Computed values

- EuZn5Ga (No. 194): PBE+U lattice parameter along the a axis 5.360 Å, lattice parameter c 20.60 Å
- Au7Cu3 (C2), -3% biaxial strain in the (100) plane: WC (remark: doubtful: the k-mesh, or the interpolation on it, may be too coarse) density of electronic states g(E) within roughly 0.2 eV on either side of the Fermi level 0.290 states/eV per atom
- Hf3ZrO8 (No. 1), +1.5% shear strain between [010] and [001]: GGA-PBEsol electron band mass 1.34 m0
- Mg3CdO4 (No. 221), +2% biaxial strain in the (001) plane: GGA-PBEsol calculated minimum direct energy gap 2.789 eV
- SnSi5Ge6 (Cm), -1.2% uniaxial strain along [100]: GFN1-xTB (tight binding) directionally averaged hole effective mass (harmonic mean) 0.180 m0, E_strain 1.163 meV per atom, axial stress under uniaxial loading (tensile positive) -1.318 GPa
- Cu2PbSiO4 (No. 47): r²SCAN calculated band-gap energy 0.00 eV
- GeSc2Se2Te2 (No. 44): SevenNet-l3i5 (machine-learned potential) (remark: without LO-TO splitting) maximum zone-center phonon frequency (no LO-TO splitting) 211 cm^-1
- NiPd (P-6m2): revPBE density of electronic states g(E) within roughly 0.2 eV on either side of the Fermi level 1.929 states/eV per atom, spin polarization near E_F -83.13 %, largest single-site spin moment (m_max) 0.850 μ_B